Simulation summary

Cu substituting for Si at the (211) twin boundary in C11b MoSi<sub>2</sub>, one solute per 0.85 nm² of boundary area / RPBE (remark: not checked against measurements) / segregation energy at the most stable site, relative to a substitutional site in bulk MoSi<sub>2</sub> (negative = favorable segregation): -0.63 eV
Cu substituting for Si at the coincidence interface of tetragonal MoSi2(110) with Ti-terminated TiN(111), one solute atom per 0.71 nm², matched at 4:9 surface cells, rotated by 0.1°, TiN strained by 0.9% and 0.6% / RPBE (remark: not checked against measurements; an idealized interface, with no sites tried inside the TiN) / segregation energy at the most stable site, relative to a substitutional site in bulk MoSi<sub>2</sub> (negative = favorable segregation): -0.32 eV
Cl-on-Si substitution at the tetragonal-MoSi<sub>2</sub>(110)/Ru(0001) coincidence interface, interfacial solute density of one atom per 1.24 nm², 7:19 surface cells in coincidence at 4.2°, ruthenium layer strained by 1.6% and 1.3% / r2SCAN (remark: not checked against measurements; an idealized interface, with no sites tried inside the Ru) / segregation energy at the most stable site, relative to a substitutional site in bulk MoSi<sub>2</sub> (negative = favorable segregation): -1.73 eV
Si-site C substitution at the coincidence interface joining tetragonal MoSi<sub>2</sub>(110) to O-terminated α-quartz-type SiO<sub>2</sub>(0001), most compressed Si site substituted (one solute per 1.59 nm²), 9:7 commensurate cells, misorientation 19°, SiO<sub>2</sub> strains 4.4% and 4% / r2SCAN (remark: not checked against measurements; an idealized interface, with no sites tried inside the SiO2; the partner has distorted) / impurity segregation energy with respect to a substitutional lattice site in bulk MoSi<sub>2</sub> (negative if bound): 0.65 eV